Simulation summary

When a (100)-oriented surface of Sn<sub>3</sub>K<sub>2</sub>Te<sub>5</sub> [C2/m, No. 12] (6.8 Å thick film) is calculated with LDA, the conduction band minimum below the vacuum level is 3.43 eV. When a (010)-oriented surface of ordered Sc<sub>0.5</sub>Ga<sub>0.5</sub>N [C2/m, No. 12] (6.2 Å thick film) is calculated with r²SCAN+rVV10 (remark: doubtful: the cells may differ in a second way, such as a distortion that only some of them made, so their differences needn't come from the stated change), the conduction band minimum below the vacuum level is 3.21 eV. We ran SOGGA on the (11-20) surface of SrIn2P2 [R-3m] (8.2 Å film) and found that its conduction band minimum below the vacuum level is 3.05 eV. We ran PBEsol on a (100)-oriented surface of In<sub>2</sub>BP<sub>3</sub> [I-4m2, No. 119] (3.7 Å thick film) and found that its conduction band minimum below the vacuum level is 4.13 eV. When the (100) surface of Cd2ZnSeTe2 [I-4m2] (4.4 Å film) is calculated with HSEsol, the conduction band minimum below the vacuum level is 3.31 eV. We ran PBEsol on a (010)-oriented surface of CdCu<sub>2</sub>GeSeTe<sub>3</sub> [Cm, No. 8] (8.5 Å thick film) and found that its conduction band minimum below the vacuum level is 4.08 eV. We ran PBEsol on a (001)-oriented surface of Ba<sub>3</sub>SiO [Pnma, No. 62] (14.8 Å thick film) and found that its conduction band minimum below the vacuum level is 1.49 eV. When a (100)-oriented surface of BaH<sub>2</sub>TeO<sub>2</sub>F<sub>4</sub> [Pmn2<sub>1</sub>, No. 31] (16.4 Å thick film) is calculated with HSE06, the conduction band minimum below the vacuum level is 1.49 eV. When the (100) surface of Ca4BiTe2Br [I4/mmm] (9.4 Å film) is calculated with r²SCAN, the conduction band minimum below the vacuum level is 2.50 eV. We ran r²SCAN on a (100)-oriented surface of ordered Mg<sub>0.2</sub>Hg<sub>0.8</sub>Se<sub>0.2</sub>Te<sub>0.8</sub> [Imm2, No. 44] (4.6 Å thick film) and found that its conduction band minimum below the vacuum level is 3.68 eV. When a (010)-oriented surface of ordered Ga<sub>0.6</sub>Al<sub>0.4</sub>P<sub>0.8</sub>Sb<sub>0.2</sub> [Imm2, No. 44] (7.9 Å thick film) is calculated with PBEsol, the conduction band minimum below the vacuum level is 4.30 eV. When a (010)-oriented surface of GaAl<sub>2</sub>P<sub>2</sub>As [Imm2, No. 44] (3.9 Å thick film) is calculated with PBEsol, the conduction band minimum below the vacuum level is 3.78 eV. We ran rMS-RPBEl on a (11-20)-oriented surface of TlLaSSe [R3m, No. 160] (10.7 Å thick film) and found that its conduction band minimum below the vacuum level is 2.30 eV. When a (100)-oriented surface of ordered In<sub>0.8</sub>Ga<sub>0.2</sub>N [Imm2, No. 44] (5.2 Å thick film) is calculated with PBEsol, the conduction band minimum below the vacuum level is 4.62 eV. We ran r²SCAN on a (110)-oriented surface of AlTl<sub>2</sub>NaF<sub>6</sub> [Fm-3m, No. 225] (11.7 Å thick film) and found that its conduction band minimum below the vacuum level is 2.47 eV. When a (11-20)-oriented surface of ordered Hg<sub>0.5</sub>Zn<sub>0.5</sub>Se<sub>0.25</sub>Te<sub>0.75</sub> [P3m1, No. 156] (6.6 Å thick film) is calculated with HSEsol, the conduction band minimum below the vacuum level is 3.82 eV. We ran vdW-DF-C09 on a (100)-oriented surface of ZnSrAsF [P4/nmm, No. 129] (4.1 Å thick film) and found that its conduction band minimum below the vacuum level is 2.89 eV. We ran SCAN+rVV10 on a two-dimensional crystal of AlInS<sub>2</sub>Se [Cmc2<sub>1</sub>, No. 36] (2 monolayers) and found that its conduction band minimum below the vacuum level is 4.55 eV. When a (100)-oriented film of TlHgCl (ca. 9 Å thick, in the ordered crystal's own setting) is calculated with HISS, the conduction band minimum below the vacuum level is 3.79 eV. When a two-dimensional crystal of Bi<sub>2</sub>BaO<sub>4</sub> [R-3m, No. 166] (1 ML) is calculated with PBEsol, the conduction band minimum below the vacuum level is 1.67 eV. When a (11-20)-oriented surface of ZrCaP<sub>2</sub> [R3m, No. 160] (5.7 Å thick film) is calculated with LDA, the conduction band minimum below the vacuum level is 4.17 eV. We ran r²SCAN on a (100)-oriented film of TiGeO<sub>4</sub> (ca. 9 Å thick, in the ordered crystal's own setting) and found that its conduction band minimum below the vacuum level is 4.40 eV. When a (100)-oriented surface of Zn<sub>4</sub>BeS<sub>5</sub> [I-4m2, No. 119] (7.4 Å thick film) is calculated with PBEsol, the conduction band minimum below the vacuum level is 3.37 eV. We ran BEEF-vdW on a (11-20)-oriented surface of AlGa<sub>2</sub>BAs<sub>4</sub> [R3m, No. 160] (5.8 Å thick film) and found that its conduction band minimum below the vacuum level is 4.66 eV.